First-principles data

According to r²SCAN, the (001) surface of NaSbO2 (space group C2/c) (8.7 Å film) has an E_vac − E_VBM of 4.78 eV.

According to r²SCAN+D3(BJ), a sheet of AgP2BiSe6 (space group R-3) (4 layers) has an E_vac − E_VBM of 5.73 eV.

At the GGA-PBE level, an isolated sheet of 2H-tungsten(IV) telluride (2-layer) shows an E_vac − E_VBM of 4.57 eV.

According to r²SCAN+D3(BJ), an isolated sheet of 24H-cadmium diiodide (1-layer-thick film) has an E_vac − E_VBM of 6.64 eV.